trigonal VPtS3Se (P3m1, no. 156), AFM, alternating (10-10) planes
functional: r²SCAN+D3(BJ)
magnetization M: 0.00 μB/atom

Sr3Sc2O6 (I4/mmm)
functional: HSE06
formation energy from the elements: -3.23 eV/atom